the reaction BCl(OH2)(g) → B(OH2)(g) + Cl(g) was studied in PBE0-D3(BJ)//ωB97X-D3(BJ) (remark: not checked against measurements), where its bond dissociation energy at 0 K equals 5.03 eV.